At the DFT (r2SCAN) level, Y₃Zr₂N₄ (C2/m) shows an E_form of -1.73 eV atom⁻¹.